Simulation summary

Calculations on a defect pair of interstitial beryllium and a manganese dopant on a gallium site (Be$_{\mathrm{i}}$–Mn$_{\mathrm{Ga}}$) in wurtzite GaN [P6$_3$mc] (charge +2, spin 2, about Cs symmetry, nucleus: Ga with 4 N at 1.94 to 1.95 Å, 3.18 Å from the atom with the most spin, mean of 2 alike) with HSE06 (remark: the isotropic part lacks core polarization) yield an isotropic hyperfine parameter a(⁶⁹Ga) of 14.0 MHz and an axial hyperfine coupling constant b of ⁶⁹Ga (with A∥ = a + 2b) of 1.03 MHz.